First-principles data

At the DFT (r2SCAN) level, an In dangling bond (backed by two P and one O) with added H near the interface of Al2O3 on In-terminated InP(001) (0.4 Å into the InP from interface 1, the upper cation-terminated (001) face of InP against Al2O3) (remark: one site in one model; a lower structure may be missing; not checked against measurements) shows a binding energy (positive if bound) relative to interstitial H 9.1 Å into the InP (Fermi level at the CBM of InP) of 1.88 eV.